With TM, we obtain for Ca3In2Mg3 (10-10) [No. 189] (13.9 Å thin film) a work function Φ of 3.22 eV.
With DFT (r2SCAN), we obtain for Ir8Ru (110) [No. 139] (22.9 Å thin film) a work function Φ of 5.55 eV.
Calculations on a neutral vacancy on the arsenic sublattice in As2In7P2Sb3 [No. 119] (28-atom cell, chemical potentials of the pure elements) with optB88-vdW (remark: doubtful: it includes the strain energy of another functional's geometry) yield a formation enthalpy of 1.50 eV.
Calculations on a substitutional lead impurity at the aluminum site (site 2 of 3) in Al3AsP2 [No. 36] (1 of 36 replaced) with r2SCAN+rVV10 yield an energy of substitution of 2.60 eV.
Calculations on a substitutional tantalum impurity at the lead site in rock-salt PbTe [No. 225] (1 of 16 replaced) with TASK yield a calculated highest occupied to lowest unoccupied eigenvalue gap of 0.310 eV.
With DFT (PBEsol), we obtain for GaScY [No. 62] a Debye temperature from elastic constants of 285.9 K.
With hybrid DFT (HSE06), we obtain for a substitutional thallium impurity at the aluminum site (site 2 of 4) in Al8MgSr3 [No. 160] (1 of 32 replaced) an energy of substitution of 0.16 eV.
Calculations on a slab cut parallel to the (001) plane of CaCrO3 (approx. thickness 8 Å, S instead of the outermost O) with DFT (PBEsol) yield a work function Φ of 4.92 eV.
Calculations on SSeZr (010) [No. 62] (5.8 Å thin film) with DFT (r2SCAN) yield an IP of 5.19 eV.
Calculations on a substitutional arsenic impurity at the tellurium site (4-fold site) in K2Te5 [No. 12] (1 of 20 replaced) with DFT (PBEsol) (remark: doubtful) yield an energy of substitution of 0.77 eV.
With DFT (LDA), we obtain for AuBiSr (11-20) [No. 186] (4.8 Å thin film) an IP of 3.70 eV.
Calculations on Hg2S3SeZn2 (010) [No. 8] (4.0 Å thin film) with DFT (r2SCAN) yield a specific surface energy of 0.25 J/m2.
With PET-MAD-S 1.6 (machine-learned potential), we obtain for BaMo3Te3 [P63/m] a bulk modulus of 44 GPa.
Calculations on a (001) film of InI2 (about 11 Å thick, with Cl for the outermost I) with DFT (LDA) yield a calculated band gap of 1.88 eV.
With r2SCAN-L, we obtain for a neutral vacancy on the hydrogen sublattice (site 1 of 2) in BrH2I3Y2 [No. 156] (cell size N_atoms = 32) a calculated widest band gap in the vicinity of the Fermi level of 1.696 eV and a calculated highest occupied to lowest unoccupied eigenvalue gap of 0.661 eV.
Calculations on a neutral Al vacancy (site 1 of 2) in AlB2N3 [Pm] (48-atom cell) with DFT (r2SCAN) yield a mean radial displacement of the defect's first coordination shell (positive outward) of 0.016 Å and a maximum host-atom displacement of 0.163 Å.